crystal & symmetry & functional & remark & compression modulus [GPa] \\
\hline
Fe$_{3}$Pt$_{2}$Pd$_{2}$Ni$_{3}$ & P4mm, no. 99 & EAM (force field) & doubtful: it relaxed to a cell whose proportions differ from the given one's by over 8% & 178 \\
Zr8SeS3 & Imm2 & PET-OMAD-S (machine-learned potential) & - & 109 \\
Rb2NbCl4Br2 & I4/mmm & vdW-DF-cx & - & 19 \\
Ti$_{2}$CrCo & Fm$\bar{3}$m, no. 225 & MACE-MPA-0 (machine-learned potential) & - & 168 \\